Calculated properties

Q: What does r²SCAN with the gap of HSE06, with independent particles give for AlGaAg₂Se₄ [I-4]?
A: The thin-film extinction coefficient (k) at λ = 248 nm is 1.16 and the thin-film refractive index (n) at λ = 248 nm is 2.89.